Calculated properties

Li2InAlSeS3 (space group Cm) by r²SCAN+D3(BJ)-ATM (remark: doubtful) → harmonic average of the effective mass of holes over crystal directions 1.346 m_0
orthorhombic KTe (dipotassium ditelluride) (space group Pbam, no. 55) by GGA-PBEsol (remark: without LO-TO splitting) → maximum zone-center phonon frequency (no LO-TO splitting) 149 cm-1